DFT results

compound	space group	case	method	result
ordered Mg$_{0.5}$Zn$_{0.5}$O	P-6m2	ε$_{biax}$ = +1% in the (10-10) plane	r²SCAN	energy relative to the unstrained structure 1.116 meV per atom; mean biaxial stress (tension positive) 1.630 GPa
ordered Ge$_{0.25}$Si$_{0.75}$	Pmmn	-	r²SCAN	lowest optical-branch frequency at the BZ center (negative for an imaginary mode) 103.8 cm^-1